Computed values

Task: estimate the DFT-HSE06 result for a neutral zirconium-site vacancy (site 2 of 2) in C4MoTiZr2 in R3m, #160 (32-atom cell).
Answer: D(E) averaged from about 0.4 eV below to about 0.4 eV above E_F 0.270 states/eV per atom

Q: What does HISS give for Cu3Mg2P(10-10) in P63/mmc, #194 (12.9 Å film) (remark: doubtful: it includes the strain energy of another functional's geometry)?
A: The E_surf is 1.03 J m⁻².

Q: What does vdW-DF-cx give for a substitutional lutetium impurity at the magnesium site in rock-salt MgSe (1 in 27)?
A: The calculated largest eigenvalue gap in the neighborhood of the Fermi level is 1.947 eV and the calculated energy gap between occupied and unoccupied states is 0.000 eV.
Experiment gives undoped MgSe (zincblende, F-43m) a band gap of 4.0 eV.

Task: estimate the DFT-HSE06 result for neutral hydrogen at an interstitial site in Ba4MnO8Ta in Cmmm, #65 (28-atom cell).
Answer: calculated largest eigenvalue gap in the neighborhood of the Fermi level 2.002 eV, calculated energy gap between occupied and unoccupied states 2.002 eV, total spin magnetic moment of the cell 9 Bohr magnetons and largest single-site spin moment (m_max) 4.493 Bohr magnetons

Task: estimate the DFT-r2SCAN result for a substitutional phosphorus impurity at the silicon site (site 13 of 13) in CGe2Si13 in Cm, #8 (1 in 39).
Answer: cell length a 16.35 Å, b 3.790 Å, c-axis length 12.49 Å, average distance from the dopant site to its 4 nearest neighbors 2.376 Å and relative change in volume per atom -0.366 %

Q: What does DFT-HSE06 give for a neutral lanthanum-site vacancy in AuGa7La2 in P-4m2, #115 (30-atom cell)?
A: The D(E) averaged from about 0.4 eV below to about 0.4 eV above E_F is 0.276 states/eV per atom.

Q: What does mBJ give for a substitutional iron impurity at the tungsten site in α-O3W in P4/nmm, #129 (25% Fe)?
A: The reflectivity at 589 nm is 15.01 %, the refractive index n (λ = 589 nm) is 2.212, the extinction coefficient κ (λ = 589 nm) is 0.305, the refractive index n (λ = 193 nm) is 1.458 and the extinction coefficient κ (λ = 193 nm) is 1.419.

Task: estimate the BLYP result for InPdPtSc(110) in F-43m, #216 (4.6 Å film) (remark: doubtful: it includes the strain energy of another functional's geometry).
Answer: E_surf 0.71 J m⁻²

Q: What does DFT (LDA) give for a neutral indium-site vacancy (next to 1 N) in In3NP2 in P3m1, #156 (under +0.8% of biaxial strain in the (0001) plane ({111} on the underlying cubic axes), 24-atom cell, from the pure elements) (remark: doubtful: it includes the strain energy of another functional's geometry)?
A: The energy of formation is 3.98 eV.

Task: estimate the PET-MAD-S 1.6 (machine-learned potential) result for Ca4Mg3 in R-3, #148.
Answer: formation enthalpy -0.05 eV per atom

Task: estimate the SevenNet-l3i5 (machine-learned potential) result for PbBiO2F in P21/m.
Answer: bulk modulus B 48 GPa

Task: estimate the DFT-HSE06 result for CoCr7Mo2Sc2 in Cmm2, #35 (close pair) (remark: doubtful: it includes the strain energy of another functional's geometry).
Answer: pair binding energy (negative = bound) -0.265 eV

Task: estimate the DFT-HSE06 result for the (100) surface of BaSr2Pd2 in Cmc21 (4.5 Å film).
Answer: electron work function 2.06 eV

Task: estimate the r2SCAN+D3(BJ)-ATM+SOC result for a neutral La vacancy in SrLa2Rh9 in R-3m (36-atom cell, from the pure elements) (remark: doubtful: it includes the strain energy of another functional's geometry).
Answer: energy of formation 4.65 eV

Q: What does DFT-PBEsol give for Mo substituting for V in Ta5VSn2 in P-4m2 (1 in 4)?
A: The energy of substitution is -0.26 eV.

Task: estimate the DFT-r2SCAN result for a substitutional silver impurity at the platinum site (4-fold site) in Ge4Pt3RuSr2 in P-4m2, #115 (1 in 9).
Answer: cell length a 4.317 Å, c-axis length 10.43 Å, average distance from the dopant site to its 4 nearest neighbors 2.591 Å and relative change in volume per atom 0.757 %